Computed values

According to RPBE, Ti substituting for Cu at the coincidence interface of Al-terminated θ-CuAl2(001) with O-terminated α-quartz SiO2(0001) (one solute atom per 1.08 nm², matched at 3:5 surface cells, rotated by 15°, SiO2 strained by 3.5% and -0.4%) (remark: not checked against measurements; an idealized interface, with no sites tried inside the SiO2; the partner has distorted) has an energy of the solute at its most stable segregation site minus that on a substitutional site in bulk CuAl2 of -0.77 eV.

According to r2SCAN+rVV10, a free-standing Hf0.5Zr0.5O2 slab (parent phase: tetragonal P42/nmc, orientation: (101), cation layers: 6) (indexed on a 3.6 × 3.6 × 5.2 Å cell, Hf and Zr in alternate planes, bare, doped with 2 Dy for Hf and 1 O vacancy per 45 Å² cell, dopants in the second cation layer) (remark: not checked against measurements) has a mean effective coordination number (ECoN) of Dy of 7.6, an average bond length d_avg at the Dy site of 2.320 Å, a mean net atomic charge of Dy from Bader analysis of 2.13 e, a nearest-neighbor Dy–Dy distance of 3.62 Å, a shortest Dy–V_O distance of 4.03 Å and an average change in host bond vectors far from the dopant sites of 0.04 Å.

At the DFT-r2SCAN level, Pt solute atom at the [1-10]-axis Σ11 symmetric tilt CSL boundary on the (113) plane of fcc Ir (most stable site, one solute atom per 0.86 nm²) shows a nearest Ir neighbour distance from the Pt solute of 2.74 Å, a Pt solute charge from Bader analysis of -0.18 e and a site volume of the Pt solute from Voronoi tessellation of 15.4 Å^3.

According to DFT-r2SCAN, an O atom (bonded to 3 Ga; 3.30 Å from the defect) at an O vacancy holding one H (charge -1; as H on metal; the missing O was bonded to 3 In and 1 Ga; nearest metals Ga at 1.8 Å, In at 2.2 Å, In at 2.4 Å, In at 2.7 Å and Ga at 2.8 Å) in amorphous oxide of In and Ga in the atomic ratio 1:2 (remark: not checked against measurements; a learned potential made the glass; metals trap two of the electrons, and in HSE06 such forms are almost never as stable as charge +1; includes a lasting rearrangement of the glass; without the cell's charged background, about 0.2 eV higher per unit of positive charge; with the core hole its sign may differ) has an O 1s BE shift (initial state only) vs. mean O BE of the defect-free film of 0.57 eV and a change in the atom's initial-state O 1s binding energy on introducing the defect of -0.25 eV.

At the G0W0@ωB97X-D3(BJ)//ωB97X-D3(BJ) level, gaseous AlMe(nPr) (name: methyl(propyl)aluminium) (remark: not checked against measurements) shows an ionisation energy of occupied level 13, counted from the highest, degenerate levels grouped of 21.8 eV and an ionisation energy of occupied level 14, counted from the highest, degenerate levels grouped of 24.8 eV.

At the r2SCAN-D4/SMD//B3LYP-D4 level, HF attack on the Si–H bond of SiH3-H in aqueous solution, with H3O⁺ present (3 further explicit waters, etchant at 1 mol/L, its parts already together, direct path with no adduct) (remark: this method missed its lab check; the change with temperature is unreliable) shows a common logarithm of the transition-state theory (TST) rate per bond per second with 1 molar pre-associated etchant at 80 °C of -1.0.

At the rev-vdW-DF2//r2SCAN+rVV10 level, NH2/NH-terminated β-Si3N4(10-10) (4.5/4.5 per nm²) after swapping 4.5 NH2 per nm² for F (1.32 nm² cell) shows an E_vac(modified) − E_vac(unmodified), each relative to the potential deep in the slab of 1.74 eV.

At the level of a mean-field microkinetic model on optB88-vdW//rev-vdW-DF2 (worse than guessing on published processes), thermal ALD of Ru on Ru(0001) from RuF5, then H2 (doses: 10 Pa for 2 s then 100 Pa for 10 s, with 5 s purges) (remark: this model missed its lab check; no growth of Ru; that may be false, as this functional puts deposition too far uphill; a gap in growth may be false, as a full layer can jam in the model) shows a net GPC (Ru, 300 °C) of 0.031 atoms/nm².

At the PBE0-D3(BJ)//ωB97X-D3(BJ) level, the gas-phase addition Nb((CH3)3CN)(N(CH3)2)3 + BCl3 -> Nb(BCl2NC(CH3)3)(N(CH3)2)3Cl (remark: not checked against measurements) shows a ΔHTS (298 K, singlet, step 1 of 2, vs. separated reactants) of -5.5 kJ/mol.

At the RPBE//r2SCAN+rVV10 level, the ligand transfer F* + AlCl(CH3)2 → Cl* + AlF(CH3)2, which hands Cl to the added Zr atom (originally bonded to 6 F; already with 2 Cl in place of as many F) on β-ZrF4(100) bearing one additional ZrF4 unit (1.54 nm² cell) (remark: r2SCAN+rVV10 missed its lab check on barriers; a higher saddle may lie on the way; a lower path may exist; the barrier may be largely the molecule's release from another site) shows an intrinsic activation energy (relative to the adsorbed reactant) of 0.84 eV, a TS energy relative to separated reactants of 0.43 eV, a reverse barrier from the adsorbed products of 0.50 eV and a max_(i<j) (Ej − Ei) along the reaction path, including desorption of 0.84 eV.

At the DFT-r2SCAN level, the Zn-decorated Σ9 (114)[1-10] symmetric tilt grain boundary in fcc Cu (0.92 solute atoms per nm²) (remark: this method missed its lab check; a lower structure may exist) shows a ΔE_seg of the lowest-energy segregation site vs. the most stable bulk Cu site (negative = favourable) of -0.08 eV.

At the DD-RSH-CAM level, a Cu atom occupying a Hf lattice site (Cu_Hf) in hafnon (HfSiO4) (remark: less sure for a partly filled d or f shell; this method missed its lab check) shows a (2−/+) transition level above the valence band of 2.09 eV, a (2−/+) transition level below the conduction band of 6.80 eV, a (3−/2−) triple acceptor level above the valence band of 7.25 eV and a (3−/2−) triple acceptor level below the conduction band of 1.65 eV.

At the DFT-HSE06 level, B in a substitutional position at the Σ5 (210)[001] symmetric tilt grain boundary of diamond-type Si (charge 0, one solute atom per 0.99 nm²) (remark: not checked against measurements; a carrier is delocalized, so it depends on the cell's size) shows a segregation energy at the most stable site, relative to a substitutional site in bulk Si (negative = favorable segregation) of -0.16 eV.

At the DLPNO-CCSD(T)/CBS//B3LYP-D4 plus ωB97M-V/SMD solvation level, the aqueous reaction SiF3(C≡CH) + H2O → C2H2 + SiF3(OH) (undissociated molecules at 1 mol/L in pure water, no explicit solvent) (remark: checked against only a few measurements) shows a free-energy change ΔG from reactants to products at 25 °C of -73.4 kJ/mol.

According to r2SCAN+rVV10, a single Al adatom on Nb(110) (remark: this method missed its lab check on barriers) has a lowest hopping diffusion barrier of 0.288 eV.

At the DFT-r2SCAN level, an excess hydrogen atom in a-Ru72B28 (in one cell, at the highest saddle of the easiest endless path, with nearby atoms Ru 1.67, Ru 1.69, Ru 1.75 Å away, without zero-point energy) (remark: this method missed its lab check on diffusion barriers; for H in metallic glasses such barriers are mostly above the measured ones; a learned potential made the glass) shows an Ea,perm (per atom, vs. H2 gas) of 0.73 eV and an Ea for diffusion of 0.56 eV.

At the optB88-vdW//rev-vdW-DF2 level, ZrBr on the Al-terminated (110) surface of D0₂₃ ZrAl3 (remark: the same calculation in rev-vdW-DF2 missed its lab check) shows a ΔEf (vs. Zr(s), HBr(g), H2(g)) of -2.19 eV.

According to r2SCAN+rVV10, pyridine adsorbed on bare Au(111) (coverage 0.86 per nm², intact) (remark: the real surface's reconstruction is left out) has a Q_Bader(adsorbate), net of 0.14 e and an adsorbate-induced work-function shift, Δφ of -1.38 eV.

At the r2SCAN+rVV10//rev-vdW-DF2 level, SiH2Cl2(ads) → SiH2Cl(ads) + Cl(ads) on Me-amd-precovered (1.9 nm⁻²) Ni/Si-terminated NiSi(111) (1.54 nm² cell, Me-amd: N,N'-dimethylacetamidinate) (remark: the same calculation in rev-vdW-DF2 missed its lab check on clean surfaces' barriers; the layer rearranges into a higher form than its reference, and a lower one may exist; the search may have missed a lower arrangement of the layer; getting through the layer probably has a higher barrier; an earlier saddle may be higher; the top lies below the separated reactants or products) shows an activation barrier for the back reaction starting from separately adsorbed products of 0.83 eV.

At the detailed balance with unit sticking on optB88-vdW//rev-vdW-DF2 level, CH3CHNCH3 on Al-terminated NiAl(100) (remark: the same calculation in rev-vdW-DF2 missed its lab check on binding energies) shows a base-10 logarithm of the desorption rate constant in s⁻¹ at 200 °C of -8.3, a base-10 logarithm of the desorption rate constant in s⁻¹ at 300 °C of -3.7 and a base-10 logarithm of the desorption rate constant in s⁻¹ at 400 °C of -0.5.

According to LC-ωPBE-D3(BJ)/SMD//B3LYP-D4, the aqueous cleavage of the Si-O bond of Si(NH2)3-OSiH3 (a cluster model of silicon oxynitride) by HF with HCl (3 further explicit waters, etchant at 1 mol/L, its parts already together, associative path) (remark: this method missed its lab check; probably overstates the barrier, as another protonated group would leave first) has an overall free-energy barrier ΔG‡ (25 °C, largest climb from the reactants or any earlier minimum, even an off-pathway one) of 103.3 kJ/mol and a common logarithm of the transition-state theory (TST) rate per bond per second with 1 molar pre-associated etchant at 25 °C of -5.3.

According to DFT-r2SCAN, an O atom (neighbours Ga at 1.81 Å (which has 4 O), Ga at 1.85 Å (3 O), Zn at 1.99 Å (4 O); 3.6 Å from the defect) at an O vacancy holding one H (charge 0; as H on metal; the missing O was bonded to 2 Ga and 1 Zn; nearest metals Ga at 1.7 Å, Ga at 1.9 Å, Zn at 2.0 Å, Zn at 3.1 Å and Ga at 3.3 Å) in amorphous oxide of Ga and Zn in the atomic ratio 2:1 (remark: not checked against measurements; a learned potential made the glass; it may ionize in a larger cell; this form is never the stable one in HSE06) has a ¹⁷O isotropic hyperfine coupling constant of -105 MHz, a principal value of A(¹⁷O) with the smallest magnitude of -97.0 MHz, a ¹⁷O HFC tensor principal value of intermediate magnitude of -97.0 MHz and a ¹⁷O hyperfine principal value (largest in magnitude) of -120 MHz.

At the r2SCAN + T-matrix and Boltzmann transport level, interstitial N in 3C-SiC (space group F-43m) (charge +1, 2 unpaired electrons, no free-carrier scattering, 1e20 defects/cm³) (remark: this method missed its lab check on dopants that give free carriers; the defect's scattering is probably a little low; leaves out scattering by the defect's spin or reorientation; may not be converged in the phonon mesh) shows a LTC at 300 K with the defect modelled as massless and altering only the interatomic force constants of 299 W m-1 K-1.

According to PBE0-D3(BJ)/SMD//B3LYP-D4, the aqueous cleavage of the Si-O bond of Si(OH)3-OTi(OH)3 (a cluster model of a silicate of Ti) by acid hydrolysis with H3O⁺ (3 further explicit waters, etchant at 1 mol/L, associative path) (remark: this method missed its lab check; includes the metal's uptake of water; the metal may hold too few waters; forms with a further bridge, which can be much lower, were left out) has a relative Gibbs energy of the pre-reactive complex (25 °C, separated reactants as zero) of 6.2 kJ/mol, a Gibbs free energy difference ΔG at 25 °C of transition state 1 (Si-O formation accompanied by H transfer) with respect to the sum of the isolated reactants of 52.9 kJ/mol, a ΔGIM relative to the sum of the isolated reactants (adduct intermediate, T = 25 °C) of 50.1 kJ/mol, a Gibbs energy at 25 °C of the second transition state, where the silicon–oxygen bond breaks, referenced to infinitely separated reactants of 59.7 kJ/mol and a Gibbs free energy of the product complex relative to the separated reactants at 25 °C of 25.9 kJ/mol.